Ba2ScHO3 (I4mm) | DFT-r2SCAN | V/N 16.7 A^3/atom